With optB88-vdW//rev-vdW-DF2, we obtain for the reaction HfCp2(NH)* → HfCp(NH)* + (Cp)* on Hf/N-terminated HfN(100) (remark: this method puts whole depositions too far uphill; an adsorbate's ring lies on the surface, and has nearly left its metal) a reaction energy (each species adsorbed separately) of -0.27 eV.
With optB88-vdW on rev-vdW-DF2 geometries, we obtain for an ordered monolayer of the alkene C8H8 (Ge-H* + R-CH=CH2 → Ge-CH2CH2R*, R = phenyl) on H-terminated Ge(111) (one H per surface Ge atom) (grafting density 3.61 molecules/nm², 2 per simulation cell) (remark: not checked against measurements) a reaction energy per molecule (from the uncoated surface and the gas, negative if favourable) of -1.68 eV.
With optB88-vdW//rev-vdW-DF2, we obtain for SiIN(C(CH3)(NCH(CH3)2))(CH(CH3)2)* → SiN(C(CH3)(NCH(CH3)2))(CH(CH3)2)* + I* on Ni/Si-terminated NiSi(010) (axes b < a < c) (remark: not checked against measurements; the surface itself rearranges) a reaction energy (each species adsorbed separately) of -0.54 eV.
Calculations on the reaction Ga(SCH3)* + 2 F* → Ga vacancy + GaF2(SCH3)(g) at a top Ga atom (originally bonded to 5 F) on fivefold-coordinated site on GaF3(01-12) (cell area 2.01 nm²) with HSE06-D3(BJ)//r2SCAN+rVV10 (remark: not checked against measurements) yield a desorption energy of the etch product of 4.21 eV.
With RPBE-D3//r2SCAN+rVV10, we obtain for CF4 adsorbed on the clean AlN(10-10) surface (adsorbed as the whole molecule, 1.08 per square nanometre) (remark: not checked against measurements) an adsorption energy (negative if bound) of -0.15 eV.
With DFT (r2SCAN), we obtain for an O vacancy with added 2 H near the interface of amorphous Al2O3 on ZnO(11-20) (distance from interface 1 into the ZnO: 0.5 Å) (remark: one site in one model; shallow levels aren't counted; the passivant doesn't stay bonded at the defect; a nearby site is lower; a lower state of another sort isn't counted) a stable charge with the Fermi level at the VBM of ZnO of 4 e and a stable charge with the Fermi level at the CBM of ZnO of 2 e.
With hybrid DFT (HSE06), we obtain for a complex of sodium at the magnesium position and nitrogen at the oxygen position in MgO (lowest-energy structure taken separately for each charge) (remark: not checked against measurements) a transition level above valence band (0/-1) of 1.61 eV, a pressure coefficient of the transition level's height above the valence band (0/-1) of 2 meV/GPa and a pressure coefficient of the transition level's depth below the conduction band (0/-1) of 63 meV/GPa.
Calculations on a gain peak (mostly the antisymmetric N-H stretch of NH2 bonded to Si) in the infrared difference spectrum (after less before, reacting groups only, field normal to the surface, 20 cm-1 line width) of the step N-H* + HfCl4 → N-HfCl3* + HCl on Si(100)-(2×1), with one NH2 and one H on each dimer, and every NH2 on the same side of the row (1.2 nm² cell) with r2SCAN+rVV10 (remark: not checked against measurements; the product may have lower forms) yield an infrared intensity gained (per cell, as that of one line of the same height) of 2.0 km/mol.
With r2SCAN with semicore states, we obtain for an In atom (bonded to 6 O at 2.12 to 2.30 Å) in amorphous In-Ga-Zn-O (In:Ga:Zn = 2:3:1) (quenched sample no. 6, free of defects) (remark: such values missed their lab check, which had only other elements; a learned potential made the glass) a quadrupole coupling C_Q of ¹¹⁵In of 173 MHz.
With RPBE//rev-vdW-DF2, we obtain for SiH3CH3* → SiH2CH3* + H* on Ru/Si-terminated RuSi(110) (CsCl-type) with 14.4 Si per nm² already adsorbed (A = 0.97 nm²) (remark: the surface itself rearranges) a reverse activation barrier from the separately adsorbed products of 1.32 eV.
Calculations on gaseous AuCl(C2H4) (name: chloro(ethylene)gold) with binary-encounter-Bethe (BEB) theory on G0W0 levels//ωB97X-D3(BJ) (remark: not checked against measurements) yield a total electron-impact ionization cross section at 10 eV of 0.0264 Å², a total electron-impact ionization cross section at 12 eV of 0.829 Å², a total electron-impact ionization cross section at 15 eV of 2.85 Å², a total electron-impact ionization cross section at 20 eV of 6.30 Å², a total electron-impact ionization cross section at 30 eV of 11.1 Å² and a total electron-impact ionization cross section at 50 eV of 14.8 Å².
Calculations on the recoil ejection of Al(OH) from the surface of rearranged form of amorphous Al2O3 with OH (kick along the outward normal to the group Al(OH) as a whole, which has 3 Al-O bonds to the surface and whose Al lies 1.63 Å below the highest atom, 1.11 nm² cell at 0 K, one trajectory after a recoil of 17.14 eV, the departing fragment being the kicked atoms with any ligands that hung on them, less any that have broken away) with r2SCAN molecular dynamics (remark: a learned potential made the glass) yield a kinetic energy of the departing fragment along the normal (at 83.8 fs) of 0.69 eV.